compound	space group	system	theory	volume [Å³/atom]
tetragonal Mg₈Cu₂AlZn	P422	uniaxial strain ε = +1% along [001]	r2SCAN+D3(BJ)	19